Computed values

When the (010) face of monoclinic Au₆In₂Sn (C2/m, no. 12) (film thickness 8.0 Å) is calculated with HISS, the work function is 4.69 eV.